Simulation summary

r²SCAN shifted to the HSE06 gap predicts that Na2LiNpO4 (P2/m) has a refractive index in the long-wavelength limit of 1.88, an electronic dielectric constant of 3.53, a refractive index at 589 nm of 1.94, a birefringence in the long-wavelength limit of 0.278, a refractive-index anisotropy at 589 nm of 0.381 and an Abbe no. of 15.
r²SCAN gives YSn (Cmcm) a resistivity × MFP, worst axis of 51.4 ×10⁻¹⁶ Ω m².
r²SCAN gives orthorhombic YPd₄Sn (Pbam) an Y 4d PDOS at E_F (states/eV/Y atom) of 0.58, a Pd 4d PDOS at E_F (states/eV/Pd atom) of 0.25, a Sn 5s PDOS at E_F (states/eV/Sn atom) of 0.067 and a Sn 5p PDOS at E_F (states/eV/Sn atom) of 0.60.
r²SCAN predicts that MnNi2PtN (P4/mmm) has a magnetisation μ_0M of 0.13 T and a spin polarization P at the Fermi energy of -27 %.